DFT results

Formula & Space group & Method & Bulk modulus K [GPa] \\
\hline
BMg3N3 & P4/mmm & DFT-r2SCAN & 124 \\